When BaInP [P4/nmm, #129] is calculated with DFT-PBEsol, the N(E) within ~0.4 eV of E_F is 0.343 states/eV per atom, the Voigt–Reuss–Hill shear modulus is 18.37 GPa, the E_VRH is 46.82 GPa, the elastic modulus C11 is 60.83 GPa, the elastic modulus C12 is 31.48 GPa and the elastic modulus C13 is 9.03 GPa.
When Cd5HgO6 [C2/m, #12] is calculated with vdW-DF-C09 (remark: doubtful: the average over energy may be far from the value at the Fermi level itself, and can even change the other way), the N(E) within ~0.4 eV of E_F is 0.306 states/eV per atom.
We ran DFT-r2SCAN on a neutral O interstitial in Ti2InGa [P4/mmm] (32-atom cell) and found that its N(E) within ~0.4 eV of E_F is 0.658 states/eV per atom.
We ran DFT-PBEsol on a Va(Au)⁰ center in HfAuZn4 [P6/mmm, #191] (36-atom cell) and found that its N(E) within ~0.4 eV of E_F is 0.371 states/eV per atom.
When a Pd(Pt)⁰ center in La4PtPd3 [Pmm2, #25] (32-atom cell) is calculated with HSEsol, the N(E) within ~0.4 eV of E_F is 0.643 states/eV per atom.
When a neutral Ir vacancy in Ta2IrGa3 [P63/mmc] (36-atom cell) is calculated with N12 (remark: doubtful: the average over energy may be far from the value at the Fermi level itself, and can even change the other way), the N(E) within ~0.4 eV of E_F is 0.518 states/eV per atom.
We ran DFT-r2SCAN on a Cu(Co)⁰ center in CuCo2Te4 [I41/amd, #141] (28-atom cell) and found that its N(E) within ~0.4 eV of E_F is 0.424 states/eV per atom.
We ran DFT-PBEsol on U2W [I4/mmm] and found that its N(E) within ~0.4 eV of E_F is 2.077 states/eV per atom.
We ran rVV10 on MnFeBr4 [R-3m, #166] and found that its N(E) within ~0.4 eV of E_F is 0.451 states/eV per atom, its spin polarization P close to the Fermi level is -90.17 % and its largest atomic spin magnetic moment is 4.512 Bohr magnetons.
We ran DFT (LDA) on CsUAgSe3 [Cmcm, #63] and found that its N(E) within ~0.4 eV of E_F is 1.123 states/eV per atom, its spin polarization P close to the Fermi level is 98.65 % and its largest atomic spin magnetic moment is 1.912 Bohr magnetons.
When Zn substituting for Pt in L10 NiPt [P4/mmm] (1 in 16) is calculated with DFT-PBEsol, the N(E) within ~0.4 eV of E_F is 1.475 states/eV per atom, the spin polarization P close to the Fermi level is -32.29 %, the net magnetic moment of the simulation cell (spin only) is 14.73 Bohr magnetons and the largest atomic spin magnetic moment is 0.663 Bohr magnetons.
We ran DFT-HSE06 on a neutral Cr-on-Mo antisite in V4MoCr3 [Pmmm] (32-atom cell) and found that its N(E) within ~0.4 eV of E_F is 0.791 states/eV per atom.
When an As(Sb) center in Zr6PtSb2 [P31m, #157] (1 in 12) is calculated with HSE12, the N(E) within ~0.4 eV of E_F is 0.432 states/eV per atom.
We ran DFT-PBEsol on Al substituting for Zn (site 2 of 2) in Pd12Zn3Bi [P4/mmm] (1 in 6) and found that its N(E) within ~0.4 eV of E_F is 0.760 states/eV per atom.
When a neutral Ni-on-Sb antisite (5-fold site) in Ni3Sn2Sb2 [P1] (35-atom cell) is calculated with r2SCAN+rVV10, the N(E) within ~0.4 eV of E_F is 0.454 states/eV per atom.
When a Va(Co)⁰ center (site 2 of 2) in CrFeCo2 [I-4m2, #119] (32-atom cell) is calculated with DFT-r2SCAN (remark: doubtful), the N(E) within ~0.4 eV of E_F is 0.795 states/eV per atom, the spin polarization P close to the Fermi level is -57.64 %, the net magnetic moment of the simulation cell (spin only) is 18.47 Bohr magnetons and the largest atomic spin magnetic moment is 3.031 Bohr magnetons.
We ran DFT-HSE06 on Zr5NbC5 [C2/m, #12] and found that its N(E) within ~0.4 eV of E_F is 0.262 states/eV per atom.
When a Ba(i)⁰ center in Ba2IrO6 [Fm-3m, #225] (72-atom cell) is calculated with DFT-PBEsol, the N(E) within ~0.4 eV of E_F is 0.611 states/eV per atom.
We ran DFT-r2SCAN on MoGeO4 [I41md, #109] and found that its N(E) within ~0.4 eV of E_F is 0.149 states/eV per atom, its spin polarization P close to the Fermi level is 95.61 % and its largest atomic spin magnetic moment is 1.274 Bohr magnetons.
We ran DFT-HSE06 on a N(i)⁰ center in LaY2Pd9 [P4/mmm, #123] (24-atom cell) and found that its N(E) within ~0.4 eV of E_F is 0.180 states/eV per atom.
When K3ZnF6 [I4/m] is calculated with r2SCAN+D3(BJ)-ATM+SOC, the N(E) within ~0.4 eV of E_F is 0.560 states/eV per atom.
When a Va(N)⁰ center (site 1 of 3) in Al5BN3As3 [P3m1, #156] (48-atom cell) is calculated with HSE12s, the N(E) within ~0.4 eV of E_F is 0.105 states/eV per atom.
We ran AM05 on a Ni(Co) center in Ta9Co2S6 [P-62m, #189] (1 in 4) and found that its N(E) within ~0.4 eV of E_F is 0.518 states/eV per atom.
We ran r2SCAN+SOC on Ti10Al3Sb3 [P-62m] and found that its N(E) within ~0.4 eV of E_F is 0.778 states/eV per atom.
When a Zn(Al) center (site 1 of 3) in GaAl3N2As2 [Pm, #6] (1 in 12) is calculated with DFT-r2SCAN (remark: doubtful), the N(E) within ~0.4 eV of E_F is 0.112 states/eV per atom.
We ran optB88-vdW on a Co(Cu) center in LaScCu4 [Cmmm, #65] (1 in 16) and found that its N(E) within ~0.4 eV of E_F is 0.696 states/eV per atom.
We ran DFT-r2SCAN on a Va(V)⁰ center in Ti3V2C5 [C2/m, #12] (30-atom cell) and found that its N(E) within ~0.4 eV of E_F is 0.300 states/eV per atom.
We ran DFT-HSE06 on Sr6Au9Ag3Al10Cd2 [P2, #3] (far pair) and found that its N(E) within ~0.4 eV of E_F is 0.393 states/eV per atom.
We ran HSEsol on Sc3Ru2Ir [P-3m1, #164] and found that its N(E) within ~0.4 eV of E_F is 0.424 states/eV per atom.
We ran DFT-HSE06 on a Fe(Ni) center (4-fold site) in Ca2Ni3ZnSi4 [C222, #21] (1 in 9) and found that its N(E) within ~0.4 eV of E_F is 0.315 states/eV per atom, its spin polarization P close to the Fermi level is 0.53 % and its largest atomic spin magnetic moment is 3.230 Bohr magnetons.
When Ca2RuZn3 [R-3m, #166] is calculated with DFT-PBEsol, the N(E) within ~0.4 eV of E_F is 0.512 states/eV per atom.
We ran SOGGA11 on a La(Mo) center in A15 Mo3Sn (16.7% La) and found that its N(E) within ~0.4 eV of E_F is 0.788 states/eV per atom.